Calculated properties

r2SCAN ΔSCF on r2SCAN+rVV10 geometries predicts that a surface Zn atom (bonded to 3 F and O, and to Cl of the adsorbate; 1.3 Å below the adsorbate-free surface's top heavy atom) beside reacted AlMe2Cl (split into C2H6Al (on F, O and Zn) and Cl (on Zn)) on wurtzite ZnO(10-10) fluorinated to 11.9 F/nm² (coverage 0.75 per nm²) (remark: its lab check passed, but had no case like this; the surface is metastable, as it has a lower form; other products may be lower) has a core-level Zn 2p3/2 binding-energy shift (relative to the substrate's own line) of 0.58 eV, an initial-state part of the Zn 2p3/2 shift (relative to the substrate's own line) of -0.12 eV and a final-state (screening) part of the Zn 2p3/2 shift (relative to the substrate's own line) of 0.70 eV.